Simulation summary

Y₃Ag₄Ge₄ (space group Immm) by DFT (r2SCAN) → Ag–Ge nearest-neighbor distance 2.59 Å, Y–Ge nearest-neighbor distance 3.11 Å
Nb₃V₃B₄ (space group Amm2) by DFT (r2SCAN) → distance between nearest boron atoms 1.79 Å, V–B nearest-neighbor distance 2.33 Å, Nb–B nearest-neighbor distance 2.40 Å
Mn₅CrO₁₂ (space group C2/m) by r²SCAN+U+rVV10 → Mn–O nearest-neighbor distance 1.90 Å, Cr–O nearest-neighbor distance 1.91 Å
Ru₂Si (space group Pnma) by DFT (r2SCAN) → Ru–Si nearest-neighbor distance 2.44 Å
SrAg2In2 (space group C2/m) by DFT (r2SCAN) → Ag–In nearest-neighbor distance 2.78 Å, Sr–Ag nearest-neighbor distance 3.41 Å
Cs2BiWO4(PO4) (space group Ibca) by DFT (r2SCAN) → P–O nearest-neighbor distance 1.54 Å, W–O nearest-neighbor distance 1.77 Å, Bi–O nearest-neighbor distance 2.39 Å, Cs–O nearest-neighbor distance 3.01 Å
TlMnScBr₆ (space group P3̄1c) by r²SCAN+U+rVV10 → Sc–Br nearest-neighbor distance 2.65 Å, Mn–Br nearest-neighbor distance 2.69 Å, Tl–Br nearest-neighbor distance 3.25 Å
K₃Pm₂TbTe₆ (space group C2/m) by r²SCAN+rVV10 → Tb–Te nearest-neighbor distance 3.11 Å, Pm–Te nearest-neighbor distance 3.16 Å, K–Te nearest-neighbor distance 3.47 Å
Ba4RhS (space group C2/m) by r²SCAN+rVV10 → Ba–Rh nearest-neighbor distance 2.98 Å, Ba–S nearest-neighbor distance 3.13 Å
IrSe₂F (space group C2/m) by DFT (r2SCAN) → Ir–F nearest-neighbor distance 2.14 Å, Ir–Se nearest-neighbor distance 2.39 Å
BaLa₅S₈ (space group I4̄) by DFT (r2SCAN) → La–S nearest-neighbor distance 2.91 Å, Ba–S nearest-neighbor distance 3.08 Å
Ca₂MgSn₉ (space group P4/mmm) by DFT (r2SCAN) → Mg–Sn nearest-neighbor distance 3.26 Å, distance between nearest tin atoms 3.26 Å, Ca–Sn nearest-neighbor distance 3.34 Å
La₂CoNi₃As₄ (space group P4̄m2) by DFT (r2SCAN) → Ni–As nearest-neighbor distance 2.38 Å, Co–As nearest-neighbor distance 2.46 Å, La–Co nearest-neighbor distance 3.17 Å
Ca₂CeThP₄ (space group P2/m) by r²SCAN+rVV10 → Ce–P nearest-neighbor distance 2.86 Å, Th–P nearest-neighbor distance 2.89 Å, Ca–P nearest-neighbor distance 2.96 Å
Cu₃B₂P₂O₉(HPO₄)(OH)₂ (space group Cc) by r²SCAN+U → H–O nearest-neighbor distance 0.97 Å, B–O nearest-neighbor distance 1.44 Å, P–O nearest-neighbor distance 1.51 Å, Cu–O nearest-neighbor distance 1.90 Å
Mo₅Mn₅Si₆ (space group Amm2) by DFT (r2SCAN) → distance between nearest manganese atoms 2.43 Å, Mn–Si nearest-neighbor distance 2.46 Å, Mo–Si nearest-neighbor distance 2.46 Å